At the DFT (r2SCAN) level, La3Cu2Ag (P4/mmm) shows a Drude plasma energy ħΩ_p of 4.76 eV, a root-mean-square Fermi velocity of 5.67 ×10⁵ m/s, a product of electrical resistivity ρ and carrier mean free path λ of 12.6 ×10⁻¹⁶ Ω m², a minimum plasma frequency of 4.06 eV, a Drude plasma energy (maximum over directions) of 5.08 eV and a resistivity–mean free path product along the best axis of 11.3 ×10⁻¹⁶ Ω m². At the r2SCAN shifted to the HSE06 gap level, LaVO4 (I41/a) shows a n∞ of 2.12, an ion-clamped dielectric constant of 4.49, a refractive index at 589 nm of 2.18, an optical birefringence (λ → ∞) of 0.067, a birefringence (λ = 589 nm) of 0.075 and an Abbe no. of 26. According to DFT (r2SCAN), Sc3TlB (Pm-3m) has a B 2p PDOS per atom integrated over occupied states of 2.8 and a B 2p-band center vs. EF (occupied states) of -1.25 eV. According to r2SCAN+U shifted to the HSE06 gap, Fe5Li7O12 (C2, monoclinic) has a calculated absorption edge offset above Eg of 0.01 eV, a direct optical absorption onset E_onset at 10 μm⁻¹ of 1.79 eV, an absorption coefficient at 589 nm from direct transitions of 16 per μm and a photovoltaic efficiency limit of a 0.5 μm film from direct optical transitions of 28.8 %. At the DFT (r2SCAN) level, B2 NiMn (Pm-3m, cubic) shows an E_f of -0.29 eV atom⁻¹. According to r2SCAN+U, MoPO4F (C2/m, monoclinic) has a Mo 4d PDOS per atom integrated over occupied states of 3.6, a band center ε_4d − E_VBM of occupied Mo states of -3.93 eV, a P 3p PDOS per atom integrated over occupied states of 1.0, a band center ε_3p − E_VBM of occupied P states of -6.39 eV, an O 2p PDOS per atom integrated over occupied states of 5.0 and a band center ε_2p − E_VBM of occupied O states of -4.12 eV. According to r2SCAN+U, NiPbAtO6 (P312, trigonal) has a calculated Eg (with SOC) of 0.00 eV. According to DFT (r2SCAN), Ga2In2IrSr (Pmma, orthorhombic) has an interband imaginary permittivity ε″ at 0.5 eV of 30, an interband imaginary permittivity ε″ at 0.75 eV of 13, an interband imaginary permittivity ε″ at 1 eV of 17, an interband imaginary permittivity ε″ at 1.25 eV of 17, an interband imaginary permittivity ε″ at 1.5 eV of 20 and an interband imaginary permittivity ε″ at 2 eV of 31. According to DFT (r2SCAN), Zn2PdTi3 (P4mm, tetragonal) has a wavelength of the dip in reflectivity of 400 nm and a dip reflectance of 43 %. At the DFT (r2SCAN) level, Hf3Sc (Pmmn, orthorhombic) shows a mean Bader charge on scandium atoms of 1.26 e and a mean Bader charge on hafnium atoms of -0.42 e. At the DFT (r2SCAN) level, HfPTe (Immm, orthorhombic) shows a stiffness coefficient c11 of 170 GPa, a stiffness coefficient c12 of 27.7 GPa, a stiffness coefficient c13 of 65.2 GPa, a stiffness coefficient c22 of 116 GPa, a stiffness coefficient c23 of 52.6 GPa and a stiffness coefficient c33 of 156 GPa. At the DFT (r2SCAN) level, Al2La3Ge2 (Immm, orthorhombic) shows a net spin moment of 0.00 μB per atom. At the DFT (r2SCAN) level, Mg4Zn3Sn (P4/mmm) shows an unscreened free-electron (Drude) plasma energy of 8.52 eV, a lowest of the three principal unscreened plasma energies of 8.20 eV, a lowest plasmon frequency of 12.18 eV, a plasmonic figure of merit −ε′/ε″ at 633 nm of 1.1, a solar energy absorption of an opaque layer of 17 % and a luminous transmittance T_lum for a 10 nm thin film of 16 %. According to DFT (r2SCAN), V4SiC2S (P-6m2, hexagonal) has a S 3p PDOS per atom integrated over occupied states of 4.5 and a S 3p-band center vs. EF (occupied states) of -5.95 eV. According to DFT (r2SCAN), Pt4SrBa (F-43m, cubic) has a volume-specific absorption cross-section σ_abs/V of a small sphere in H₂O (400–700 nm) of 20 μm²/μm³ and a volume-specific absorption cross-section σ_abs/V of a small sphere in H₂O (700–1350 nm) of 4.9 μm²/μm³. According to r2SCAN+rVV10, PaRb2I5Br (I4mm, tetragonal) has an n-type DOS effective mass of 13 m_0, a conduction band effective density of states Nc at 300 K of 1.2e+21 cm⁻³, a CB1–CB2 separation within the CBM spin channel of 0.00 eV, a valence band DOS mass of 20 m_0, a VB effective density of states at 300 K of 2.3e+21 cm⁻³ and a separation of the two highest valence bands in the VBM spin channel of 1.46 eV.